Computed values

When ordered In0.75Al0.25P0.25Sb0.75 [Amm2, orthorhombic] is calculated with PBEsol0 (remark: doubtful: the run may have ended in a false, metastable or unconverged electronic or spin state), the computed E_g is 0.18 eV.
We ran HSE06 on the (111) surface of cubic diamond (C) (H-terminated 8.2 Å slab) and found that its computed E_g is 3.54 eV. In experiments on bulk C (diamond, Fd-3m), the band gap is 5.5 eV (300 K).
When a neutral Si monovacancy (next to 2 Ge, 3 Si and 5 W) in W2MoGe2Si4 [Cm, monoclinic] (vs. pure elements, 27 atoms/cell) is calculated with PET-OMAD-S (machine-learned potential), the defect formation energy is 2.26 eV.
We ran PBE on a (0001)-oriented beta-Si3N4 surface [P6_3/m, hexagonal] (7.3 Å thick layer) and found that its CBM depth below vacuum is 3.93 eV. Measurements on Si3N4 (amorphous) find an electron affinity of 2 eV.
We ran PBEsol on a (0001)-oriented hcp Ru surface (8.5 Å thick layer) and found that its average nearest-neighbor distance ⟨d_NN⟩ is 2.569 Å, its film thickness measured between the outermost atomic centers is 6.225 Å and its shortest nearest-neighbor distance is 2.569 Å.
We ran r²SCAN+D3(BJ) on a sheet of ZrPtS2Se2 [Pm] (2 layers) and found that its cleavage energy is 0.40 J/m2.
When the (11-20) surface of Hf2CN [R-3m] (9.7 Å film) is calculated with PBEsol, the density of electronic states g(E) within roughly 0.2 eV on either side of the Fermi level is 0.376 states/eV per atom.
We ran PBE on a (100)-oriented ordered Zr0.5Ti0.5Ge0.5Si1.5 surface [C2, monoclinic] (6.6 Å thick layer) and found that its average nearest-neighbor distance ⟨d_NN⟩ is 2.560 Å, its film thickness measured between the outermost atomic centers is 4.723 Å and its shortest nearest-neighbor distance is 2.464 Å.
When a 2D sheet of Sb2Se3 [Pnma, orthorhombic] (2 monolayers) is calculated with r²SCAN+rVV10, the CBM depth below vacuum is 4.22 eV. In the lab, Sb2Se3 (Pnma) shows an electron affinity of 4.15 eV.
We ran HSE06 on a 2D sheet of GeSSe (at an in-plane biaxial strain of -1%) and found that its computed maximum gap around the Fermi energy is 0.501 eV and its computed E_LUMO − E_HOMO is 0.501 eV.
When the hafnium molybdenum nitride HfMoN2 [P-6m2, hexagonal] is calculated with r2SCAN, the lowest zone-center optical phonon frequency (negative if imaginary) is 97.88 cm⁻¹.
When a (11-20)-oriented Ga2AlP2As surface [P3m1, trigonal] (7.9 Å thick layer) is calculated with PBE, the VBM depth below vacuum is 5.34 eV.
We ran PBEsol+D3 on the (110) surface of TlBi intermetallic [F-43m, cubic] (9.7 Å thick layer) and found that its electron work function is 4.02 eV.
When ordered Hf0.5Zr0.5N [P-6m2, hexagonal] is calculated with rSCAN, the heat of formation is -1.98 eV/atom.
We ran r2SCAN on YTaMoW3 intermetallic [R3m, rhombohedral] (remark: doubtful: it includes the strain energy of another functional's geometry) and found that its heat of formation is 0.11 eV/atom.
When the zinc tin sulfide ZnSnS2 [R3m, rhombohedral] is calculated with MACE-MPA-0 (machine-learned potential) (remark: doubtful: it includes the strain energy of another functional's geometry), the heat of formation is -0.47 eV/atom.
We ran PBEsol on Au2Cu2In3Sn intermetallic [P3m1, trigonal] and found that its heat of formation is -0.13 eV/atom.
We ran PBEsol on a (100)-oriented BAl2P2As surface [Imm2, orthorhombic] (7.3 Å thick layer) and found that its surface energy σ is 0.95 J/m2.
When the (100) surface of strontium nickel germanide SrNi2Ge2 [I4/mmm, tetragonal] (12.4 Å thick layer) is calculated with PBE, the density of electronic states g(E) within roughly 0.2 eV on either side of the Fermi level is 0.676 states/eV per atom.
When ordered Ta0.5Nb0.5As0.5P0.5 [Imm2, orthorhombic] is calculated with PBE, the density of electronic states g(E) within roughly 0.2 eV on either side of the Fermi level is 0.161 states/eV per atom and the Fermi velocity averaged over the Fermi surface is 3.498 10⁵ m/s.
When a (110)-oriented L10 IrV surface [P4/mmm, tetragonal] (11.5 Å thick layer) is calculated with r2SCAN, the electron work function is 4.78 eV.
We ran PBEsol on a substitutional Zr impurity at the Lu site in LuH3O3 [P6_3, hexagonal] (1-in-4 replacement) and found that its lattice constant a is 6.143 Å, its lattice parameter c is 3.401 Å, its average distance from the dopant site to its 15 nearest neighbors is 2.464 Å and its change in average atomic volume is -0.761 %.
When a (100)-oriented NbPSe surface [Immm, orthorhombic] (6.9 Å thick layer) is calculated with r2SCAN, the computed E_g is 0.00 eV.
When Br substituting for Se (next to 2 Hf and 1 Pt) in HfPtS2Se2 [Pm] (1 in 8) is calculated with r²SCAN+D3(BJ), the lattice constant a is 5.988 Å, the lattice parameter b is 3.653 Å, the lattice parameter c is 6.030 Å, the average distance from the dopant site to its 3 nearest neighbors is 2.846 Å and the change in average atomic volume is 0.757 %.
We ran PBEsol on the (010) surface of chromium aluminum boride CrAlB3 [Cm, monoclinic] (4.4 Å thick layer) (remark: doubtful) and found that its electron work function is 4.29 eV.
When the (0001) surface of K2O [P-3] (18.1 Å film) is calculated with PBE+D3(BJ), the CBM depth below vacuum is 1.06 eV.
When the (10-11) surface of calcium phosphide Ca2P [R-3m, rhombohedral] (14.2 Å thick layer) is calculated with PBEsol, the electron work function is 2.61 eV.
We ran MACE-MPA-0 (machine-learned potential) on ordered Al0.75In0.25N [Pm-3m, cubic] and found that its AlN–InN mixing energy (Fm-3m endmembers as reference) is 249.5 meV per atom.
When neutral antisite Hf on the Ti sublattice (site 1 of 2) in ordered Hf0.25Ti0.75Si2 [C222, orthorhombic] (24 atoms/cell) is calculated with LDA, the mean outward NN displacement Δr around the defect is 0.052 Å and the max. displacement of host atoms is 0.067 Å.
We ran PBE on ordered Ga0.5Al0.5Sb0.25As0.75 [R3m, rhombohedral] (remark: doubtful: the cell is unstable against strain in DFT) and found that its aggregate Young's modulus Y (VRH) is 57.54 GPa, its Poisson's ratio from the Hill-averaged bulk and shear moduli is 0.326, its Vickers hardness H_V from an empirical formula is 3.277 GPa, its longitudinal acoustic velocity (polycrystalline average) is 4.355 km s⁻¹, its shear sound speed (polycrystalline) is 2.215 km s⁻¹ and its Θ_D (elastic) is 251.6 K.
We ran r²SCAN+rVV10 on a (100)-oriented anti-Ruddlesden–Popper Ca4As2O surface [I4/mmm, tetragonal] (6.7 Å thick layer) and found that its electron work function is 3.28 eV.
When the titanium telluride Ti3Te4 [C2/m, monoclinic] is calculated with PET-OMat-S (machine-learned potential), the mean atomic volume is 24.4 Å³/atom.